{"formula": "O vacancy in TiN(001)/a-Al2O3/TiN(001)", "case": "amorphous Al2O3 region, 8.7 Å away from the last atomic plane of the electrode at interface 2, bonded to 3×Al, 8.6×10¹³ cm⁻²", "xc": "r2SCAN", "remark": "one site in one model; not checked against measurements", "energy to scavenge this O into the electrode by exchange with an inner N, which moves towards or into the interface (ΔE < 0 favourable) [eV]": 6.31}